Calculated properties

When a substitutional lanthanum impurity at the calcium site (La(Ca)) in CaCdO2 (space group Fd-3m, No. 227) is calculated with a hydrogen-like model (on r²SCAN's band mass) (remark: a hydrogen-like estimate), the La's donor level below the conduction-band bottom, by HSE06 is 0.02 eV and the defect's deepest level by HSE06, from the nearer band edge is 0.02 eV. When CuO2 (copper peroxide) (space group Pnnm, No. 58) is calculated with r²SCAN+U+rVV10, the magnetic moment is 0.00 μB/atom. When GdSn2V8SbO28 (space group P-1, No. 2) is calculated with DFT (r2SCAN), the shear modulus is 26 GPa and the Young's modulus is 70 GPa. We ran PBEsol, at the ground state's structure on Cs3Gd2I9 (space group P6_3/mmc, No. 194) and found that its estimated depth of Ce³⁺'s 5d level below the conduction band is 0.56 eV.